Calculated properties

CaMgSi2O6 (amorphous), one Ar atom, at one cell's bottleneck, in a ring of 2 Mg, 4 Si and 6 O atoms, centred 1.27 Å from the nearest atom of the undisturbed glass, closest contact Ar to O 2.69 Å by PBE0-D3(BJ) on r²SCAN+rVV10 geometries (remark: not checked against measurements; a learned potential made the glass; bonds of the glass change; the top is approximate, as no saddle converged) -> permeation energy barrier ΔE_perm (top of the easiest pathway through the glass, with the free gas as zero) 2.25 eV, Ea for diffusion (highest transition state on the easiest route through the glass vs. the most stable site) 1.92 eV